DFT results

Mo3Au [Pm-3n] by HSE06 → cell volume per atom 15.6 Å3/atom
Zn₃STe₂ [P3m1], uniaxial [1-100] strain of +0.5% by HSE06 → average electron effective mass 0.18 m0
Hf₂N₂Se [P6₃/mmc], -1.6% biaxial strain parallel to (0001) by PBEsol → cell volume per atom 14.4 Å3/atom
Ti₃GaC [Pm-3m] by PBEsol → formation energy -0.70 eV per atom
NiAg₂Cu₃Sn₆ [P3m1] by PET-OMat-S (machine-learned potential) → lowest ω_opt(Γ) (< 0 if imaginary) 37.40 cm^-1
BaMgAg2V2O8 [P-3] by PBE0 → calculated E_g 5.10 eV
SnC [P-4m2] by r2SCAN → formation energy 1.20 eV per atom
In2HfSe3 [P21/m] by rev-vdW-DF2 → cell volume per atom 27.3 Å3/atom
Y₂Bi₄O₉ [C2/m] by PBEsol → formation energy -2.05 eV per atom
Zr₃TiAs₄ [P3m1], 7.5 GPa by PET-OMAD-S (machine-learned potential) → cell volume per atom 18.1 Å3/atom
PdAg₂Se [Cmcm], -2.25% biaxial strain parallel to (001) by LDA → density of states N(E) averaged over approximately E_F ± 0.2 eV 0.139 states/eV per atom
NbV4Ir [F-43m], on the lattice of NbV4Co by r2SCAN → density of states N(E) averaged over approximately E_F ± 0.2 eV 1.222 states/eV per atom